DFT results

- gas-phase formation of WHCl4 and SiCl(CH3)3 from WCl5 and SiH(CH3)3 via ligand exchange: ωB97X-D3(BJ) activation entropy at 298 K and 1 bar (from separated reactants, doublet path) -171.6 J/(mol K), zero-point contribution to the activation enthalpy (from separated reactants, doublet path) 4.9 kJ/mol
- gas-phase formation of InHCl2 and SiH3SiH2Cl from InCl3 and Si2H6 via ligand exchange: ωB97X-D3(BJ) activation entropy at 298 K and 1 bar (from separated reactants, singlet path) -153.8 J/(mol K), zero-point contribution to the activation enthalpy (from separated reactants, singlet path) 2.8 kJ/mol
- the gas-phase reaction MoO2Br2 + cyclo[OSiH2OSiH2] → MoO2(OSiH2OSiH2Br)Br, second reactant: a molecular model of a siloxane ring of two Si; surface modeled: silica: ωB97X-D3(BJ) activation entropy at 298 K and 1 bar (from separated reactants, singlet path) -172.0 J/(mol K), zero-point contribution to the activation enthalpy (from separated reactants, singlet path) 3.2 kJ/mol
- reaction of Pt(CH3)2(CO)2 with HCl to form Pt(CH3)Cl(CO)2 and CH4 in the gas phase: ωB97X-D3(BJ) activation entropy at 298 K and 1 bar (from separated reactants, singlet path) -144.2 J/(mol K), zero-point contribution to the activation enthalpy (from separated reactants, singlet path) 0.8 kJ/mol
- the gas-phase oxidative addition Co(CO)3 + N2H4 → Co(NH2)2(CO)3: ωB97X-D3(BJ) activation entropy at 298 K and 1 bar (from separated reactants, doublet path) -163.1 J/(mol K), zero-point contribution to the activation enthalpy (from separated reactants, doublet path) -0.2 kJ/mol
- ligand-exchange channel of the gas-phase TaBr5 + SiH3N(CH3)2 reaction leading to Ta(N(CH3)2)Br4 + SiH3Br: ωB97X-D3(BJ) activation entropy at 298 K and 1 bar (from separated reactants, singlet path) -208.4 J/(mol K), zero-point contribution to the activation enthalpy (from separated reactants, singlet path) 9.2 kJ/mol
- the gas-phase abstraction Ni(dmap)2 + OH → Ni(CH3N(CH3)CH2CH(CH2)O)(dmap) + H2O, dmap: 1-dimethylamino-2-propoxide: ωB97X-D3(BJ) activation entropy at 298 K and 1 bar (from separated reactants, doublet path) -144.9 J/(mol K), zero-point contribution to the activation enthalpy (from separated reactants, doublet path) -3.5 kJ/mol
- the gas-phase reaction MoOF4 + Si(NH2)(OSiH3)3 → Mo(OSi(OSiH3)3)(NH2)F4, second reactant: a molecular model of an amino group on oxide; surface modeled: silicon oxynitride: ωB97X-D3(BJ) activation entropy at 298 K and 1 bar (from separated reactants, singlet path) -209.3 J/(mol K), zero-point contribution to the activation enthalpy (from separated reactants, singlet path) 5.5 kJ/mol
- gas-phase reaction RuCp2 + C6H5OH → Ru(OC6H5)Cp + CpH, second reactant: a molecular model of a phenolic hydroxyl; surface modeled: an oxidised carbon mask, or a resist: ωB97X-D3(BJ) activation entropy at 298 K and 1 bar (from separated reactants, singlet path) -157.6 J/(mol K), zero-point contribution to the activation enthalpy (from separated reactants, singlet path) -13.2 kJ/mol
- gas-phase oxidative addition Rh(acac)(cod) + HI → RhH(acac)(cod)I, acac: acetylacetonate, cod: 1,5-cyclooctadiene: ωB97X-D3(BJ) activation entropy at 298 K and 1 bar (from separated reactants, singlet path) -159.5 J/(mol K), zero-point contribution to the activation enthalpy (from separated reactants, singlet path) 6.6 kJ/mol
- gas-phase formation of BHCl2 and SiCl(CH3)3 from BCl3 and SiH(CH3)3 via ligand exchange: ωB97X-D3(BJ) activation entropy at 298 K and 1 bar (from separated reactants, singlet path) -156.1 J/(mol K), zero-point contribution to the activation enthalpy (from separated reactants, singlet path) 7.3 kJ/mol
- the gas-phase silylation TiI4 + Si2Cl6 → Ti(SiCl3)I3 + SiCl3I: ωB97X-D3(BJ) activation entropy at 298 K and 1 bar (from separated reactants, singlet path) -195.1 J/(mol K), zero-point contribution to the activation enthalpy (from separated reactants, singlet path) 0.8 kJ/mol
- gas-phase reaction HfCl4 + SiF(OH)(OSiH3)2 → Hf(OSiF(OSiH3)2)Cl3 + HCl, second reactant: a molecular model of a silanol beside a fluoride; surface modeled: silica: ωB97X-D3(BJ) (remark: another of the model's groups binds in the highest saddle, which may lie too low) activation entropy at 298 K and 1 bar (from separated reactants, singlet path) -215.3 J/(mol K), zero-point contribution to the activation enthalpy (from separated reactants, singlet path) -5.2 kJ/mol
- gas-phase reaction MoOF4 + cyclo[OSiH2OSiH2OSiH2OSiH2] → MoO(OSiH2OSiH2OSiH2OSiH2F)F3, second reactant: a molecular model of a siloxane ring of four Si; surface modeled: silica: ωB97X-D3(BJ) (ωB97X-V for some structures) activation entropy at 298 K and 1 bar (from separated reactants, singlet path) -184.3 J/(mol K), zero-point contribution to the activation enthalpy (from separated reactants, singlet path) 3.4 kJ/mol
- gas-phase addition Ta((CH3)3CN)(N(CH3)2)3 + H2 → TaH((CH3)3CNH)(N(CH3)2)3: ωB97X-D3(BJ) activation entropy at 298 K and 1 bar (from separated reactants, singlet path) -108.5 J/(mol K), zero-point contribution to the activation enthalpy (from separated reactants, singlet path) 8.4 kJ/mol
- gas-phase protolysis Ru(EtCp)2 + CH3OH → Ru(CH3O)(EtCp) + EtCpH, EtCpH: 1-ethylcyclopentadiene: ωB97X-D3(BJ) activation entropy at 298 K and 1 bar (from separated reactants, singlet path) -161.5 J/(mol K), zero-point contribution to the activation enthalpy (from separated reactants, singlet path) -10.1 kJ/mol
- the gas-phase protolysis Ir(EtCp)(chd) + N2H4 → Ir(NH2NH)(chd) + EtCpH, EtCpH: 1-ethylcyclopentadiene, chd: 1,3-cyclohexadiene: ωB97X-D3(BJ) activation entropy at 298 K and 1 bar (from separated reactants, singlet path) -162.4 J/(mol K), zero-point contribution to the activation enthalpy (from separated reactants, singlet path) -10.3 kJ/mol
- O-transfer channel of the gas-phase OsO4 + CO reaction leading to OsO3 + CO2: ωB97X-D3(BJ) (remark: spin-contaminated) activation entropy at 298 K and 1 bar (from separated reactants, singlet path) -122.1 J/(mol K), zero-point contribution to the activation enthalpy (from separated reactants, singlet path) 0.4 kJ/mol
- reaction of WOCl4 with CH3OH to form WO(CH3O)Cl3 and HCl in the gas phase: ωB97X-D3(BJ) activation entropy at 298 K and 1 bar (from separated reactants, singlet path) -161.2 J/(mol K), zero-point contribution to the activation enthalpy (from separated reactants, singlet path) -8.1 kJ/mol
- gas-phase oxidative-addition pathway from Co(CO)2(NO) + H2O to CoH(OH)(CO)2(NO): ωB97X-D3(BJ) (remark: spin-contaminated) activation entropy at 298 K and 1 bar (from separated reactants, singlet path) -142.6 J/(mol K), zero-point contribution to the activation enthalpy (from separated reactants, singlet path) -3.6 kJ/mol
- gas-phase reaction MoCl5 + Si(OH)(CH3)(OSiH3)2 → Mo(OSi(CH3)(OSiH3)2)Cl4 + HCl, second reactant: a molecular model of a silanol beside a methyl; surface modeled: a low-k organosilicate: ωB97X-D3(BJ) activation entropy at 298 K and 1 bar (from separated reactants, doublet path) -221.7 J/(mol K), zero-point contribution to the activation enthalpy (from separated reactants, doublet path) -7.3 kJ/mol
- gas-phase reaction Ru(tmm)(CO)2 + Si(OH)(NH2)3 → RuH(OSi(NH2)3)(tmm)(CO)2, second reactant: a molecular model of a silanol on nitride; surface modeled: silicon nitride; tmm: trimethylenemethane: ωB97X-D3(BJ) activation entropy at 298 K and 1 bar (from separated reactants, triplet path) -174.6 J/(mol K), zero-point contribution to the activation enthalpy (from separated reactants, triplet path) -17.2 kJ/mol
- gas-phase protolysis Ru(EtCp)(dmpd) + HCOOH → Ru(EtCp)(HCOO) + Hdmpd, Hdmpd: 2,4-dimethyl-1,3-pentadiene, dmpd: 2,4-dimethylpentadienyl: ωB97X-D3(BJ) activation entropy at 298 K and 1 bar (from separated reactants, singlet path) -178.2 J/(mol K), zero-point contribution to the activation enthalpy (from separated reactants, singlet path) -10.6 kJ/mol
- formation of V(CH3O)(OH)Cl3 from VOCl3 and CH3OH via gas-phase addition: ωB97X-D3(BJ) activation entropy at 298 K and 1 bar (from separated reactants, singlet path) -159.0 J/(mol K), zero-point contribution to the activation enthalpy (from separated reactants, singlet path) -8.1 kJ/mol
- the gas-phase protolysis SiHCl3 + HN(CH3)2 → SiCl3N(CH3)2 + H2: ωB97X-D3(BJ) activation entropy at 298 K and 1 bar (from separated reactants, singlet path) -168.9 J/(mol K), zero-point contribution to the activation enthalpy (from separated reactants, singlet path) -8.1 kJ/mol
- gas-phase reaction Hf(CH3O)3Cp + Si(NH2)4 → Hf(NHSi(NH2)3)(CH3O)2Cp + CH3OH, second reactant: a molecular model of an amino group; surface modeled: silicon nitride: ωB97X-D3(BJ) (remark: another of the model's groups binds in the highest saddle, which may lie too low) activation entropy at 298 K and 1 bar (from separated reactants, singlet path) -229.7 J/(mol K), zero-point contribution to the activation enthalpy (from separated reactants, singlet path) 0.4 kJ/mol
- the gas-phase protolysis Cu(hfac)(vtms) + HCl → Cu(vtms)Cl + Hhfac, Hhfac: hexafluoroacetylacetone (enol), hfac: hexafluoroacetylacetonate, vtms: vinyltrimethylsilane, SiC5H12: ωB97X-D3(BJ) activation entropy at 298 K and 1 bar (from separated reactants, singlet path) -155.4 J/(mol K), zero-point contribution to the activation enthalpy (from separated reactants, singlet path) 0.9 kJ/mol
- gas-phase abstraction pathway from ScBr3 + H to ScBr2 + HBr: ωB97X-D3(BJ) activation entropy at 298 K and 1 bar (from separated reactants, doublet path) -69.0 J/(mol K), zero-point contribution to the activation enthalpy (from separated reactants, doublet path) 13.6 kJ/mol
- the gas-phase reaction HfCp2Cl2 + Si(O)(OSiH3)2 → Hf(OSi(OSiH3)2(cyclo[CHCHCHCHCH]))CpCl2, second reactant: a molecular model of a silanone, which is an Si=O; surface modeled: silica: ωB97X-D3(BJ) activation entropy at 298 K and 1 bar (from separated reactants, singlet path) -199.2 J/(mol K), zero-point contribution to the activation enthalpy (from separated reactants, singlet path) -0.7 kJ/mol
- gas-phase formation of NbH(CH3)3Cl and SiH3SiH2Cl from Nb(CH3)3Cl2 and Si2H6 via ligand exchange: ωB97X-D3(BJ) activation entropy at 298 K and 1 bar (from separated reactants, singlet path) -171.7 J/(mol K), zero-point contribution to the activation enthalpy (from separated reactants, singlet path) 9.2 kJ/mol
- gas-phase formation of NbHF4 and SiHCl2F from NbF5 and SiH2Cl2 via ligand exchange: ωB97X-D3(BJ) activation entropy at 298 K and 1 bar (from separated reactants, singlet path) -170.8 J/(mol K), zero-point contribution to the activation enthalpy (from separated reactants, singlet path) 6.1 kJ/mol
- gas-phase reaction Si(OCH3)3(CH2CH2CH3) + cyclo[OSiH2OSiH2] → Si(OCH3)2(CH2CH2CH3)(OSiH2OSiH2OCH3), second reactant: a molecular model of a siloxane ring of two Si; surface modeled: silica: ωB97X-D3(BJ) activation entropy at 298 K and 1 bar (from separated reactants, singlet path) -207.3 J/(mol K), zero-point contribution to the activation enthalpy (from separated reactants, singlet path) 9.4 kJ/mol